[MACE-MPA-0 (machine-learned potential)] La4In2O(100) surface (I4/mmm, #139), 9.8 Å film: surface energy = 0.66 J/m²
[SevenNet-0 (machine-learned potential)] SrCaHf2O6 (Imm2), neutral H interstitial, 30-atom cell, from the pure elements: defect formation energy = 2.00 eV
[HSE06] SrMg2CrN4(110) surface (Pmn2_1, #31), 8.8 Å film: calculated band gap = 2.32 eV
[HSE06] FrBrCl3 (P1), neutral Cl vacancy (site 1 of 6), 30-atom cell, from the pure elements (remark: doubtful: it includes the strain energy of another functional's geometry): defect formation energy = 0.94 eV
[r²SCAN] Ti6BP2(10-10) surface (P-62m, #189), 22.6 Å film: calculated band gap = 0.00 eV
[LDA] VO2 (I4/m, #87) (remark: doubtful: it includes the strain energy of another functional's geometry): energy of formation = -2.74 eV per atom [measured: V2O4 (alpha, P21/c): formation enthalpy = -1427.2 kJ/mol, or -2.4653 eV/atom (298 K)]
[PBEsol] HfMoSi4 (P4/mmm, #123), neutral missing Si atom (v_{Si}) (9-fold site), 24-atom cell, from the pure elements (remark: doubtful: a label or description may not fit the structure that was computed): defect formation energy = 2.33 eV
[r²SCAN] Ga6Al9As2P10Sb3 (C2, #5), middle pair (remark: doubtful: the reference from which the result counts may be unsound): interaction energy of the pair (negative for attraction) = 0.033 eV